DFT results

[DFT (r2SCAN)] Zn3Ta2O8 (C2/c), at 600 K: κph = 2.9 W/mK, monoisotopic lattice thermal conductivity = 2.9 W/mK, polycrystalline lattice thermal conductivity (100 nm grain size) = 2.1 W/mK, lattice heat diffusivity = 0.92 mm²/s, CV per unit volume = 3.13 MJ/(m³ K), anharmonic phonon line width in % of frequency (heat-capacity-weighted average) = 4.8
[r2SCAN+U] orthorhombic Ni2NbBO6 (Pnma, no. 62): constant-volume specific heat (Cv, 298 K) = 0.536 kJ/(kg K)
[DFT (r2SCAN)] rhombohedral Zr2GaC (R-3m, no. 166): resistivity ρ at 300 K = 23.0 μΩ-cm
[r2SCAN+rVV10] rhombohedral indium monoselenide: single-axis rms displacement u_rms (In, 0 K) = 0.044 Å, single-axis rms displacement u_rms (Se, 0 K) = 0.047 Å
[DFT (r2SCAN)] AlSb (F-43m): thermal expansion contribution to the band gap temperature coefficient at 300 K = 0.01 meV/K, band gap shift due to zero-point lattice expansion = 5 meV, thermal expansion contribution to the band gap renormalization at 300 K (including zero-point expansion) = 5 meV
[r2SCAN+rVV10] orthorhombic Rb2CoSe2 (Ibam, no. 72), absolute temperature 300 K: 50% quantile of the κL-weighted phonon frequency distribution for a 100 nm grain size = 36 cm⁻¹, 90% quantile of the κL-weighted phonon frequency distribution for a 100 nm grain size = 86 cm⁻¹
[HSE06 with spin–orbit coupling] trigonal MgInAlF6 (P312, no. 149), hole carriers: peak thermoelectric power factor per relaxation time at 300 K = 9.9 ×10¹⁰ W/(m K² s), peak thermoelectric power factor per relaxation time at 600 K = 22 ×10¹⁰ W/(m K² s), peak thermoelectric power factor per relaxation time at 900 K = 27 ×10¹⁰ W/(m K² s)
[DFT (r2SCAN)] tetragonal LaZn2PN4 (I-42m, no. 121): vib. free energy (50 K) = 75 meV/atom, vib. free energy (100 K) = 73 meV/atom, vib. free energy (200 K) = 64 meV/atom, vib. free energy (298 K) = 48 meV/atom, vib. free energy (600 K) = -35 meV/atom, vib. free energy (1000 K) = -199 meV/atom
[DFT (r2SCAN)] tetragonal Na4OBr2 (I4/mmm, no. 139): highest LO frequency of the IR-active modes = 449 cm⁻¹
[DFT (r2SCAN)] triclinic Cs2Li2GeO4 (P-1, no. 2): distance to the convex hull = 0.0 meV/atom, cohesive energy = 4.17 eV atom⁻¹, D_calc = 4.59 g/cc
[r2SCAN+U] NiHfF6 (R-3), at 300 K: κL ∥ a (within one 100 nm grain) = 3.4 W/mK, κL along b in a single 100 nm grain = 3.4 W/mK, lattice thermal conductivity κL of an individual 100 nm crystallite along the c axis = 4.4 W/mK
[r2SCAN+U] rhombohedral CaMoF6 (R-3, no. 148): constant-volume specific heat (Cv, 298 K) = 0.684 kJ/(kg K)
[r2SCAN and r2SCAN+rVV10] ZrSeS (P3m1): optical dielectric constant = 9.52, ionic dielectric constant ε_ion = 23.8, refr. index = 3.08, optical birefringence = 1.011, normal-incidence reflectance below the band gap = 0.261, electronic polarizability αe = 12.8 Å³ per formula unit
[DFT (r2SCAN)] trigonal silicon carbide (P3m1, no. 156) (remark: signs depend on the cell's orientation): piezoelectric coefficient d15 = 0.1 pC/N, piezoelectric coefficient d22 = 0.1 pC/N, piezoelectric coefficient d31 = 0.0 pC/N, piezoelectric coefficient d33 = 0.1 pC/N
[DFT (r2SCAN)] cubic CsVN2 (Fd-3m, no. 227), absolute temperature 600 K: frequency at 50% cumulative lattice thermal conductivity = 219 cm⁻¹, frequency at 90% cumulative lattice thermal conductivity = 450 cm⁻¹
[DFT (r2SCAN)] orthorhombic ε-gallium(III) oxide: spontaneous polarization = 24.2 μC cm⁻², switching energy barrier ΔE (upper limit) = 17.2 meV/atom, upper bound on the polar well depth = 17.2 meV/atom, upper limit on the intrinsic ferroelectric switching field Esw = 17.6 MV/cm, E_nonpolar − E_polar = 17.2 meV/atom